reaction Ir(CH$_{3}$)(CO)$_{3}$* + H* → Ir(CO)$_{3}$* + CH$_{4}$* on the Al/Ir-terminated IrAl(110) surface by harmonic transition-state theory on r2SCAN+rVV10//rev-vdW-DF2 (remark: the same calculation in rev-vdW-DF2 missed its lab check on barriers) => log10 of the site-normalized forward rate constant in s⁻¹ at unit coverages, 200 °C 1.0, log10 of the site-normalized forward rate constant in s⁻¹ at unit coverages, 300 °C 3.1, log10 of the site-normalized forward rate constant in s⁻¹ at unit coverages, 400 °C 4.6, base-10 logarithm of the per-site reverse rate constant in s⁻¹ at 300 °C and unit coverages 1.9
N(CH$_{3}$)$_{2}$ loss from AlH(N(CH$_{3}$)$_{2}$)* to give AlH* + N(CH$_{3}$)$_{2}$* on Al$_{3}$Ta(110) (Al-terminated) by harmonic transition-state theory on rev-vdW-DF2 (remark: this method missed its lab check on barriers) => log10(k$_{f}$/s⁻¹) at 200 °C 2.7, log10(k$_{f}$/s⁻¹) at 300 °C 4.5, log10(k$_{f}$/s⁻¹) at 400 °C 5.7, base-10 logarithm of the per-site reverse rate constant in s⁻¹ at 300 °C and unit coverages 8.9
the reaction Ru(Me-amd)(CO)2* → Ru(Me-amd)(CO)* + CO* on Ru/Si-terminated CsCl-type RuSi(110), Me-amd: N,N'-dimethylacetamidinate by harmonic transition-state theory on RPBE//rev-vdW-DF2 => log10(k$_{f}$/s⁻¹) at 200 °C 9.5, log10(k$_{f}$/s⁻¹) at 300 °C 10.4, log10(k$_{f}$/s⁻¹) at 400 °C 11.1, base-10 logarithm of the per-site reverse rate constant in s⁻¹ at 300 °C and unit coverages 7.7
SiH$_{3}$SiH$_{2}$(ads) → SiH$_{3}$(ads) + SiH$_{2}$(ads) on CoSi$_{2}$(111) with Si termination by harmonic transition-state theory on RPBE//rev-vdW-DF2 (remark: a bond is so stretched that an adsorbate may be little more than its pieces; no saddle was found on the path) => log10(k$_{f}$/s⁻¹) at 200 °C 11.5, log10(k$_{f}$/s⁻¹) at 300 °C 11.9, log10(k$_{f}$/s⁻¹) at 400 °C 12.2
reaction Hdmap* → dmap* + H* on Ni-terminated δ-Ni2Si(100) (axes b < a < c), Hdmap: 1-dimethylamino-2-propanol, dmap: 1-dimethylamino-2-propoxide by harmonic transition-state theory on optB88-vdW//rev-vdW-DF2 (remark: the same calculation in rev-vdW-DF2 missed its lab check on barriers) => log10(k$_{f}$/s⁻¹) at 200 °C 4.8, log10(k$_{f}$/s⁻¹) at 300 °C 6.1, log10(k$_{f}$/s⁻¹) at 400 °C 7.1, base-10 logarithm of the per-site reverse rate constant in s⁻¹ at 300 °C and unit coverages 2.0, common logarithm of the reaction probability per molecule striking the surface from the gas at 300 °C 0.0
CH$_{3}$CHCH(ads) → CH$_{3}$CCH(ads) + H(ads) on tetragonal MoSi$_{2}$(110) (Mo/Si termination) by harmonic transition-state theory on rev-vdW-DF2 (remark: this method missed its lab check on barriers) => log10(k$_{f}$/s⁻¹) at 200 °C 11.1, log10(k$_{f}$/s⁻¹) at 300 °C 11.4, log10(k$_{f}$/s⁻¹) at 400 °C 11.6, base-10 logarithm of the per-site reverse rate constant in s⁻¹ at 300 °C and unit coverages 6.6
bond scission in SiBrCl$_{2}$* yielding SiCl$_{2}$* + Br* on Si-terminated TiSi(210) (axes chosen so that b < c < a) by harmonic transition-state theory on rev-vdW-DF2 (remark: this method missed its lab check on barriers) => log10(k$_{f}$/s⁻¹) at 200 °C 11.9, log10(k$_{f}$/s⁻¹) at 300 °C 12.0, log10(k$_{f}$/s⁻¹) at 400 °C 12.1, base-10 logarithm of the per-site reverse rate constant in s⁻¹ at 300 °C and unit coverages 10.8
reaction Co(EtCp)* → Co* + (EtCp)* on Al/Co-terminated CoAl(110) by harmonic transition-state theory on r2SCAN+rVV10//rev-vdW-DF2 (remark: the same calculation in rev-vdW-DF2 missed its lab check on barriers; the energy of spin polarization is rev-vdW-DF2's; may be too high, as its change with spin is borrowed; DFT didn't follow the whole path; the slab's lower magnetic state isn't used) => log10(k$_{f}$/s⁻¹) at 200 °C -3.8, log10(k$_{f}$/s⁻¹) at 300 °C -1.0, log10(k$_{f}$/s⁻¹) at 400 °C 1.0
CCCCHO* dissociation to CCCCO* + H* at the (10$\bar{1}$1) surface of ruthenium by harmonic transition-state theory on r2SCAN+rVV10//rev-vdW-DF2 (remark: the same calculation in rev-vdW-DF2 missed its lab check on barriers) => log10(k$_{f}$/s⁻¹) at 200 °C 5.9, log10(k$_{f}$/s⁻¹) at 300 °C 7.3, log10(k$_{f}$/s⁻¹) at 400 °C 8.2, base-10 logarithm of the per-site reverse rate constant in s⁻¹ at 300 °C and unit coverages 6.4
SiH$_{2}$Cl* → SiHCl* + H* step on the Si-terminated RhSi(011) slab (MnP prototype, axes b < a < c) by harmonic transition-state theory on r2SCAN+rVV10//rev-vdW-DF2 (remark: the same calculation in rev-vdW-DF2 missed its lab check on barriers) => log10(k$_{f}$/s⁻¹) at 200 °C 9.3, log10(k$_{f}$/s⁻¹) at 300 °C 10.0, log10(k$_{f}$/s⁻¹) at 400 °C 10.6, base-10 logarithm of the per-site reverse rate constant in s⁻¹ at 300 °C and unit coverages 8.8
CHCHO* dissociation to CHCO* + H* at the (110) surface of tungsten by harmonic transition-state theory on r2SCAN+rVV10//rev-vdW-DF2 (remark: the same calculation in rev-vdW-DF2 missed its lab check on barriers) => log10(k$_{f}$/s⁻¹) at 200 °C 7.6, log10(k$_{f}$/s⁻¹) at 300 °C 8.5, log10(k$_{f}$/s⁻¹) at 400 °C 9.2, base-10 logarithm of the per-site reverse rate constant in s⁻¹ at 300 °C and unit coverages 1.7
elementary step CH$_{2}$C* + O* → CHC* + OH* on Mo(110) by harmonic transition-state theory on rev-vdW-DF2 (remark: this method missed its lab check on barriers; only an estimate, as no saddle converged) => log10 of the site-normalized forward rate constant in s⁻¹ at unit coverages, 200 °C 3.0, log10 of the site-normalized forward rate constant in s⁻¹ at unit coverages, 300 °C 4.7, log10 of the site-normalized forward rate constant in s⁻¹ at unit coverages, 400 °C 5.9, base-10 logarithm of the per-site reverse rate constant in s⁻¹ at 300 °C and unit coverages 6.6